Computed values

Hf2AgPdCu2 in I4/mmm by optB86b-vdW (remark: doubtful: it includes the strain energy of another functional's geometry) → E_f -0.32 eV atom⁻¹
MgGaAlSe2Te2 in P1 by HSE → E_f -0.84 eV atom⁻¹
HfPtSe3Te in Cm by r2SCAN+D3(BJ) → E_f -0.85 eV atom⁻¹
MoW2ZrS6Te2 in Imm2 by rev-vdW-DF2 (remark: doubtful: it includes the strain energy of another functional's geometry) → E_f -0.87 eV atom⁻¹
ScGaAlInN4 in Pm by r²SCAN → E_f -0.97 eV atom⁻¹
Sn5Ge3Te4 in Cm by DFT-LDA (remark: doubtful: it includes the strain energy of another functional's geometry) → E_f 0.08 eV atom⁻¹
Cu8As in I4/mmm by SCAN+rVV10 (remark: doubtful: it includes the strain energy of another functional's geometry) → E_f 0.00 eV atom⁻¹
Sr3PbO4 in Pm-3m by r²SCAN → E_f -2.52 eV atom⁻¹